Q: What does PBEsol on r2SCAN geometries give for vacancy-mediated migration of Pt in trinickel silicide (Ni3Si) in Pm-3m, no. 221 (on Ni's site, paired with a vacancy of Ni) (remark: not checked against measurements; an upper bound; activation energies built on it missed their lab check)?
A: The activation energy for migration in three dimensions is 1.27 eV and the highest transition-state energy among the impurity hops, referenced to the ground-state impurity–vacancy complex is 1.07 eV.

Q: What does RPBE on r2SCAN geometries give for Y migration by the vacancy mechanism in RhSi in Pnma (on Rh's site, paired with a vacancy of Rh, axes b < a < c) (remark: not checked against measurements; an upper bound; activation energies built on it missed their lab check)?
A: The diffusion barrier along [010] is 2.19 eV and the upper bound on the migration barrier for three-dimensional diffusion is 2.67 eV.

Task: estimate the PBEsol on r2SCAN geometries result for Y migration by the interstitial mechanism in WN in Pm-3m (remark: not checked against measurements).
Answer: activation energy for migration in three dimensions 6.60 eV and solution energy at the highest saddle point, relative to bulk Y 6.64 eV

Task: estimate the r2SCAN result for vacancy-mediated migration of Ga in zirconium (Zr) in P6_3/mmc, no. 194 (on Zr's site, paired with a vacancy of Zr) (remark: not checked against measurements).
Answer: migration barrier within the (001) plane 0.95 eV, upper bound on the migration barrier for three-dimensional diffusion 1.10 eV, highest transition-state energy among the impurity hops, referenced to the ground-state impurity–vacancy complex 0.95 eV and solute–vacancy binding energy (positive = attractive) 0.05 eV

Task: estimate the r2SCAN result for Pd migration by the vacancy mechanism in ZrN in Fm-3m (on N's site, paired with a vacancy of N) (remark: not checked against measurements; activation energies built on it missed their lab check).
Answer: activation energy for migration in three dimensions 3.38 eV and highest transition-state energy among the impurity hops, referenced to the ground-state impurity–vacancy complex 2.50 eV

Task: estimate the r2SCAN result for vacancy-mediated migration of Os in tungsten disilicide (WSi2) in I4/mmm, no. 139 (on W's site, paired with a vacancy of W) (remark: not checked against measurements; an upper bound; activation energies built on it missed their lab check).
Answer: migration barrier within the (001) plane 7.01 eV, upper bound on the migration barrier for three-dimensional diffusion 9.01 eV and highest transition-state energy among the impurity hops, referenced to the ground-state impurity–vacancy complex 5.64 eV

Q: What does optB86b-vdW on r2SCAN geometries give for vacancy-mediated migration of Y in ruthenium monosilicide (RuSi) in Pm-3m, no. 221 (on Ru's site, paired with a vacancy of Ru) (remark: not checked against measurements; an upper bound; activation energies built on it missed their lab check)?
A: The activation energy for migration in three dimensions is 3.12 eV and the highest transition-state energy among the impurity hops, referenced to the ground-state impurity–vacancy complex is 2.01 eV.

Task: estimate the RPBE on r2SCAN geometries result for interstitial vanadium diffusion in titanium silicocarbide (Ti3SiC2) in P6_3/mmc, no. 194 (remark: not checked against measurements).
Answer: migration barrier within the (001) plane 0.88 eV and solution energy at the highest saddle point, relative to bulk V 2.84 eV